At the transition-state theory on rev-vdW-DF2//r²SCAN+rVV10 level, the reaction O-H* + Mo(cht)(CO)3 → O-Mo(CO)3(cht·H)* (Mo(cht)(CO)3 = tricarbonyl(cycloheptatriene)molybdenum) on methylated amorphous SiO2 (a model of SiOCH), with 2.8 Si-CH3 and 1.4 OH per nm² (1.45 nm² cell, gas at 10 Pa) (remark: this method missed its lab check on sticking probabilities; a lower path may exist; a structure isn't fully relaxed; one patch of a glass that a learned potential made; the product can fall back, so it assumes a further step that takes 1 s; the slab may have a lower form) shows a log10 of the net turnover frequency in s⁻¹ at 150 °C, neglecting competing reactions of -10.5, a log10 of the net turnover frequency in s⁻¹ at 250 °C, neglecting competing reactions of -11.4, a log10 of the net turnover frequency in s⁻¹ at 350 °C, neglecting competing reactions of -12.0 and a log10 of the net turnover frequency in s⁻¹ at 450 °C, neglecting competing reactions of -12.4.